1. fluorinated monoclinic HfO2(-111), with 18.3 F per nm², surface Hf atom (bonded to 3 O and 4 F, and to Cl of the adsorbate; 2.1 Å below the adsorbate-free surface's top heavy atom) beside intact adsorbed AlMe2Cl, coverage 0.76 per nm²: HSE06 ΔSCF on r2SCAN+rVV10 geometries (remark: its lab check passed, but had no case like this; the surface is metastable, as it has a lower form; a bond of the surface opens; less sure, as electrons probably drifted into a level that the hole pulls down; less sure for a transition metal in a compound) core-level Hf 4f7/2 binding-energy shift (relative to the substrate's own line) 1.10 eV